{"compound": "NaLiMgSiTe4", "space_group": "No. 82", "method": "r2SCAN+rVV10", "modulus of rigidity (G) [GPa]": 8, "elastic modulus [GPa]": 21}
{"compound": "Ca2NiAlO5", "space_group": "No. 46", "method": "DFT-r2SCAN", "modulus of rigidity (G) [GPa]": 67, "elastic modulus [GPa]": 174}
{"compound": "Ho3Er3Ta4B20", "space_group": "No. 191", "method": "r2SCAN+rVV10", "modulus of rigidity (G) [GPa]": 222, "elastic modulus [GPa]": 504}
{"compound": "Mn2Co3Ga", "space_group": "No. 65", "method": "DFT-r2SCAN", "modulus of rigidity (G) [GPa]": 100, "elastic modulus [GPa]": 249}
{"compound": "GdGa18B5N24", "space_group": "No. 1", "method": "DFT-r2SCAN", "modulus of rigidity (G) [GPa]": 101, "elastic modulus [GPa]": 258}
{"compound": "Mg29In2Te32", "space_group": "P-42m", "method": "r2SCAN+rVV10", "modulus of rigidity (G) [GPa]": 13, "elastic modulus [GPa]": 34}
{"compound": "RbLa2Te3", "space_group": "No. 194", "method": "r2SCAN+rVV10", "modulus of rigidity (G) [GPa]": 19, "elastic modulus [GPa]": 48}
{"compound": "alpha-aluminium oxide", "method": "r2SCAN+U", "modulus of rigidity (G) [GPa]": 165, "elastic modulus [GPa]": 407, "expt.": "shear modulus = 163 GPa (ceramic, pore-free), Young's modulus = 379 GPa (ceramic, 99.5% alumina)"}